Computed values

yavapaiite-type BaMoP2O8 (ε_[001] = +1%, uniaxial) was studied in GGA-PBEsol, where its d_max from Ba to its first coordination shell equals 3.147 Å and its ⟨ε⊥⟩ equals -0.252 %.
Ba2Sr2Sn3Si5 [Cm, #8] ((001) in-plane biaxial strain of -2%) was studied in r²SCAN, where its d_max from Ba to its first coordination shell equals 3.433 Å and its strain component in the direction normal to (001) equals 1.260 %.
Within GGA-PBEsol, orthorhombic BaTiO3 is found to have a d_max from Ba to its first coordination shell of 2.918 Å.
BaSrTi2O6 [Amm2, #38] (ε_[010] = +1.5%, uniaxial) was studied in GGA-PBE, where its d_max from Ba to its first coordination shell equals 2.923 Å and its ⟨ε⊥⟩ equals -0.684 %.
Within GGA-PBEsol, BaNiF4 [Cmc2_1, #36] (ε_[100] = +1.5%, uniaxial) is found to have a d_max from Ba to its first coordination shell of 2.794 Å and a ⟨ε⊥⟩ of -0.646 %.
Within GGA-PBE, Ba2AgSi3 [Fddd] (+2.4% uniaxial strain along [001]) is found to have a d_max from Ba to its first coordination shell of 3.662 Å and a ⟨ε⊥⟩ of -0.373 %.
Within GGA-PBEsol, Ba2SrTi3O9 [Cmmm, #65] ((001) in-plane biaxial strain of +1%) is found to have a d_max from Ba to its first coordination shell of 2.861 Å and a strain component in the direction normal to (001) of -0.644 %.
Ba4Mg2In2Si3Ge [Fmm2] was studied in GGA-PBEsol, where its d_max from Ba to its first coordination shell equals 3.651 Å.
Within r²SCAN, CsBaI3 [Pnma, #62] (ε_[001] = -0.75%, uniaxial) is found to have a d_max from Ba to its first coordination shell of 3.707 Å and a ⟨ε⊥⟩ of 0.227 %.
Ba2YTaF12 [C222] (+2% uniaxial strain along [010]) was studied in GGA-PBEsol, where its d_max from Ba to its first coordination shell equals 3.092 Å and its ⟨ε⊥⟩ equals -1.021 %.
Ba2LaNbO6 [C2/m, #12] (ε_[001] = -1.5%, uniaxial) was studied in GGA-PBE, where its d_max from Ba to its first coordination shell equals 2.822 Å and its ⟨ε⊥⟩ equals 0.536 %.
Within GGA-PBEsol, Ba5P4 [Pnma, #62] (ε_[001] = +1.6%, uniaxial) is found to have a d_max from Ba to its first coordination shell of 4.021 Å and a ⟨ε⊥⟩ of -0.375 %.
Within GGA-PBEsol, BaPbZr2O6 [Pmm2, #25] is found to have a d_max from Ba to its first coordination shell of 3.135 Å.
Ba3ZrTi2O9 [Pmm2, #25] (under an applied pressure of 1.5 GPa) was studied in r²SCAN, where its d_max from Ba to its first coordination shell equals 2.987 Å and its (V − V0)/V0 equals -1.026 %.
BaSrTiPbO6 [Pmm2, #25] ((001) in-plane biaxial strain of +2.4%) was studied in r²SCAN, where its d_max from Ba to its first coordination shell equals 3.063 Å and its strain component in the direction normal to (001) equals -2.039 %.
Within GGA-PBE, BaAg2ZrTe4 [Cmm2, #35] is found to have a d_max from Ba to its first coordination shell of 3.792 Å.